* Si–Si bond cleavage in the silicon cluster model Si(SiH3)F2-SiH3 by HF and acetic acid in aqueous solution, associative reaction path, 1 M etchant as a preformed complex, 3 added explicit waters: ωB97M-V/SMD//B3LYP-D4 (remark: this method missed its lab check; no saddle was found, so a constrained structure stands in for it) ΔE‡_elec (separated reactants → TS2, Si–Si bond rupture) 19.9 kJ/mol
* clean, distorted cubic TaN(100) surface, C atom (bonded to 2 O and C, and to N of the surface) of intact adsorbed acetic acid, areal coverage of 0.65 per square nanometer: r2SCAN ΔSCF on r2SCAN+rVV10 geometries (remark: not checked against measurements; the thin slab distorts; the surface is metastable, as it has a lower form; the slab is probably too thin, so it may be 0.4 eV off; at best metastable, as a reacted form is lower) C 1s XPS chemical shift vs. C bonded to 2 O and C in AcOH vapor with the adsorbate-free substrate's work function added -3.04 eV, initial-state component of the C 1s binding-energy shift with respect to C bonded to 2 O and another C in the free AcOH molecule (vacuum-referenced by adding the adsorbate-free surface's work function) 0.42 eV, C 1s binding-energy shift due to final-state screening (relative to C with bonds to 2 O and C in AcOH vapour, after adding the adsorbate-free surface's work function) -3.46 eV
* Si(110), with one H on each top Si atom, etch step (*Si)(*SiH)SiCl2 + HCl(g) → (*SiH)SiCl3 + *SiH (HCl breaking the Si-Si back bond; once the site has reacted with 1 HCl), 1.25 nm² cell: r2SCAN+rVV10 (remark: so low a frequency is only rough) TS imag. freq. (lower limit) 75 1/cm
* a-InGaZnO4, O atom (bonded to 2 In and 1 Ga; 2.98 Å from the defect) at an O vacancy holding one H (charge +1; as H on metal; the missing O was bonded to 2 In and 1 Ga; nearest metals Ga at 1.8 Å, In at 2.2 Å, In at 3.0 Å, Ga at 3.7 Å and Ga at 3.7 Å): HSE06 on r2SCAN geometries (remark: such values missed their lab check; a learned potential made the glass) C_Q (e²qQ/h) of ¹⁷O 5.53 MHz
* In-doped layered hexagonal AlN (4.17% of cation sites, layers held flat), fully relaxed, single Al46In2N48 SQS: GGA-PBEsol (remark: not checked against measurements) energy relative to the wurtzite-type (B4) structure 213.4 meV per formula unit
* bare copper(111), reaction SiH2I2 → SiH2I* + I* at a full inhibitor layer of butanethiol (bound by BuSH → C4H9S* + ½ H2; 6.1 per nm²), 1.48 nm² surface unit cell: optB88-vdW//r2SCAN+rVV10 (remark: not checked against measurements; other bonds change too; the inhibitors move aside, over an unknown barrier) energy of the adsorbed products relative to the separated reactants 2.02 eV
* amorphous Al2O3 film surface with an areal OH density of 7.2/nm², reaction C2H5O* + H2 → C2H6O + H* at a full inhibitor layer of iodoethane (bound by EtI + H* → C2H5* + HI; 4.5 per nm²), 1.11 nm² surface unit cell: rev-vdW-DF2//r2SCAN+rVV10 (remark: r2SCAN+rVV10 missed its lab check on layers' densities and losses; one patch of a glass that a learned potential made; the slab has a lower form) energy of the adsorbed products relative to the separated reactants 1.49 eV, reaction energy including product desorption, relative to the separated reactants 1.97 eV, desorption energy E_des of the gas-phase product 0.48 eV
* breaking of the Si-N bond in a cluster model of SiBN, Si(NH2)3-NHBH2, by HF with H3O⁺ participation in the aqueous phase, associative reaction path, 1 M etchant as a preformed complex, 3 added explicit waters: ωB97M-V/SMD//B3LYP-D4 (remark: this method missed its lab check) Gibbs energy of the Si–F bond-forming transition state TS4 referenced to infinitely separated reactants at 25 °C -80.0 kJ/mol, G_rel of the 4th intermediate (adduct, 25 °C, separated reactants as reference) -166.0 kJ/mol, Gibbs energy of the fifth transition state relative to the separated reactants (Si-N breaks and 2 H transfers, 25 °C) -47.7 kJ/mol, Gibbs energy ΔG of the post-reactive complex relative to the reactants at infinite separation (25 °C) -166.9 kJ/mol
* reaction SiH2N(CH3)2* → N(CH3)2* + SiH2* on Si/Ti-terminated C54-TiSi2(131) (axes a < b < c): rev-vdW-DF2 (remark: not checked against measurements) reaction energy relative to isolated adsorbed species, without coadsorbate interactions 0.05 eV
* HfO2 (space group Pca21), hafnium vacancy, charge -3, spin 1/2, about C1 symmetry, nucleus: Hf with 7 O at 2.00 to 2.27 Å, 2.12 Å from the atom with the most spin: PBEsol on HSE06 geometries (remark: this charge is never the stable one; the electron may be partly the host's own) ∫(ρ↑ − ρ↓) dV over the atom's Voronoi cell -0.007 electrons
* gas-phase oxidative addition RhCp + CH4 → RhH(CH3)Cp: PBE0-D3(BJ)//ωB97X-D3(BJ) (remark: the same calculation in ωB97M-V missed its lab check on activation energies) ΔH_TS (298 K, singlet, step 2 of 2, vs. separated reactants) 3.4 kJ/mol
* LiC6 (space group P6/mmm): r²SCAN (remark: not checked against measurements) S_F, summed over both spins 24.2 Å⁻², Fermi velocity averaged over the Fermi surface 8.98 ×10⁵ m/s, DOS at E_F 0.153 states/(eV atom)
* RuSi (space group Pm-3m): r²SCAN DOS_bulk(E_F) 0.118 states/(eV atom)
* TiO2 (rutile), (100) film strained 25% of the way to the lattice of RhO2, space group Pnnm, the ideal rutile cell's axes: r2SCAN+rVV10 (remark: not checked against measurements; functionals disagree on whether it's polar; undoped rutile TiO2 comes out much too soft) ionic dipole moment per unit volume from formal charges 0.0 μC cm⁻²
* Ca-substituted perovskite BaTiO3 (1 Ca on Ba sites per 8 formula units), under stress-free conditions: GGA-PBEsol (remark: not checked against measurements) energy measured from the phase-separated perovskites 0.875 BaTiO3 + 0.125 CaTiO3 57.4 meV per formula unit
* gas-phase reaction MoH2Cp2 + Si(OH)(NH2)3 → MoH2(OSi(NH2)3)Cp + CpH, second reactant: a molecular model of a silanol on nitride; surface modeled: silicon nitride: PW6B95-D3(BJ)//ωB97X-D3(BJ) (remark: not checked against measurements) enthalpy of reaction at 298 K 139.6 kJ/mol
* free-standing (-111) slab of monoclinic (P21/c) ZrO2 with 5 cation layers, O → 2 F substitution, 1 per 44 Å² on each side: LDA on r2SCAN+rVV10 geometries (remark: not checked against measurements) E_surf (mean of both faces, relative to the crystal and free HF and H2O at 0 K) 0.39 J/m², relative energy ΔE with the bulk m-phase (P21/c) and isolated HF and H2O at 0 K as reference states 108.2 meV per cation, E(products) − E(reactants) per O replaced by 2 F when the clean slab reacts with HF and liberates H2O -2.501 eV, absolute vacuum-level difference between the two surfaces 0.00 eV
* an isolated pair of neutral Cl and Ni atoms, lowest electronic state found, spin-unrestricted: scalar-relativistic Hartree-Fock (remark: unlike r2SCAN's) excess of α over β electrons at an interatomic distance of 1.8 Å 3
* wz-AlN with a cation-site In concentration of 33.3%, (0001) film, ε_xx = ε_yy = -1%, single SQS cell (Al32In16N48): r²SCAN (remark: not checked against measurements) unit-cell parameter a 3.215 Å, lattice constant c 5.266 Å
* amorphous Ga2O3, Ga atom (bonded to 5 O at 1.85 to 2.25 Å), defect-free, quenched sample 4: r2SCAN with semicore states (remark: such values missed their lab check; a learned potential made the glass) C_Q(⁷¹Ga) -18.9 MHz
* (101)-oriented α-cristobalite SiO2 with 4.9 single surface silanol groups per square nanometer, etch step (*O)3Si(CH3) + HF(g) + H2O(g) → (*O)2SiF(CH3) + *OH + H2O(g) (HF breaking the Si-O back bond, with H2O as the proton's relay), 1.63 nm² supercell: HSE06-D3(BJ)//r2SCAN+rVV10 (remark: r2SCAN+rVV10 missed its lab check on barriers; a better way to the gas may need less) overall activation barrier including desorption (largest uphill energy difference from any state to a later one) 1.98 eV
* reaction HCOOH* + F* → HCOO* + HF* on the Ir(111) surface: harmonic transition-state theory on rev-vdW-DF2 (remark: this method missed its lab check on barriers; a lower minimum lies just before the saddle) log10 of the forward rate constant in s⁻¹ at 200 °C, per site at unit coverages 13.0, log10 of the forward rate constant in s⁻¹ at 300 °C, per site at unit coverages 13.1, log10 of the forward rate constant in s⁻¹ at 400 °C, per site at unit coverages 13.1
* bare ruthenium(0001), HfCl4 adsorbed on a full inhibitor layer of 1,3-dimethylimidazol-2-ylidene (bound by IMe → C5H7N2* + ½ H2; 3.8 per nm²), less one molecule per cell,, in-plane cell area 1.57 nm², pressure of the gas 10 Pa: transition-state theory on r2SCAN+rVV10 (remark: not checked against measurements; with estimated vibrations) log10 of the equilibrium site occupancy (fraction of sites) by the intact molecule at 250 °C, neglecting reactions 0.0
* cubic BP, cobalt atom occupying a boron lattice site: DD-RSH-CAM (remark: this method missed its lab check) most positive thermodynamically stable charge state 1 e, minimum stable charge q_min -1 e
* polar Pca2₁ phase of HfO2 with 6.25 cat.% Ce, ε_biax = +2%, (111) film, one Hf30Ce2O64 SQS, monodomain, axes: 1 long, 3 along P (P = 0 in fluorite): GGA-PBEsol (remark: not checked against measurements) elastic stiffness C11 301 GPa, elastic stiffness C22 370 GPa, elastic stiffness C33 365 GPa, elastic stiffness C23 117 GPa, elastic stiffness C13 86 GPa, elastic stiffness C12 112 GPa
* gas-phase reaction SiF3(hmds) → SiF3 + hmds, hmds: bis(trimethylsilyl)amido: PBE0-D3(BJ) interatomic distance from silicon to the nitrogen atom of the leaving ligand in the reactant 1.678 Å, Σ(Wiberg-Mayer bond orders) to the leaving ligand 0.91, k_rel (relaxed force constant) of the bond undergoing dissociation 491 N/m, Σq_Bader over the atoms of the leaving ligand, reactant state -0.72 e, vertical electronic dissociation energy (unrelaxed fragments) 530 kJ/mol
* Al2SiO5 (amorphous), reaction Al-O + H2O → Al-OH + H-O of one molecule with one Al-O bond, single typical site: bond length 1.8 Å, Al under attack with 4 O neighbors, departing O with 3 Al neighbors and angles to the bond of 123° and 127°: PBE0-D3(BJ) on r2SCAN+rVV10 geometries (remark: not checked against measurements; a learned potential made the glass; other bonds change too; the search is unsure in glasses with a metal) relative energy ΔE of the reactant complex (free gas + empty glass = 0) 0.76 eV
* single In_ad on clean W2N(001) (β-Mo2N type, tetragonal), unreacted adsorbed state: r2SCAN+rVV10 (remark: this method missed its lab check; the slab's magnetism may be an artefact; the surface is metastable, as it has a lower form) adatom adsorption energy vs. free atom, sign chosen so that positive means bound 3.51 eV
* Hf3Ge2 (space group P4/mbm), r²SCAN geometry: PBEsol + Boltzmann transport with a constant relaxation time (remark: the same calculation in r2SCAN missed its lab check on Hall coefficients for a constant mean free path; a component's sign depends on the scattering that is assumed) normal Hall coefficient at 295 K (low field along a, negative for n-type conduction) 0.949 ×10⁻¹⁰ m³/C, normal Hall coefficient at 295 K in a weak magnetic field parallel to c (negative for n-type conduction) 2.66 ×10⁻¹⁰ m³/C, ordinary ⟨R_H⟩ (295 K, B → 0, orientation average) 1.52 ×10⁻¹⁰ m³/C
* Ti-site co-substituted SrTiO3 perovskite (1 Zn + 2 Ta, 8-f.u. cell), lowest-energy configuration found, zero stress, space group P1, pseudocubic axes a ≤ b ≤ c, single-domain response at 0 K and constant strain: GGA-PBEsol (remark: the same calculation in r2SCAN+rVV10 missed its lab check; the cell is polar, so this may be a frozen ferroelectric's response; omits the quantum motion that keeps real SrTiO3 non-polar) relative permittivity ε_r in the a direction from the D–E chord between ±1 MV/cm 140, electric-field-induced polarisation at 1 MV/cm along the stiffer of the ±a directions 11.73 μC cm⁻², energy-storage density W at E = 1 MV/cm (E ∥ a, stiffer sense) 4.67 J/cm³, P(1 MV/cm) − P(0) along a in the softer sense 12.97 μC cm⁻², stored energy density at 1 MV/cm along a (softer field polarity) 5.08 J/cm³
* amorphous Si3N4 surface with 4.3 NH2 nm⁻² and 4.3 NH nm⁻², reaction [C2H3O2]* + Mo(NtBu)2(NMe2)2 → NMe2* + [C2H3O2]Mo(NtBu)2(NMe2) (Mo(NtBu)2(NMe2)2 = bis(tert-butylimido)bis(dimethylamido)molybdenum) at a full inhibitor layer of acetic acid (bound by AcOH + NH2* → C2H3O2* + NH3; 4.3 per nm²), less one molecule per cell,, 1.16 nm² surface unit cell: ωB97M-V//r2SCAN+rVV10 (remark: not checked against measurements; its edge-sharing tetrahedra may be unusually reactive; one patch of a glass that a learned potential made; the slab has a lower form) energy of the adsorbed products relative to the separated reactants -1.17 eV, reaction energy including product desorption, relative to the separated reactants -0.29 eV
* Pt2Al3 (space group P-3m1), interstitial C: RPBE + defect scattering theory (remark: not checked against measurements) Tr(Δρ_0)/(3c) (c → 0) 45.2 μΩ cm per at.%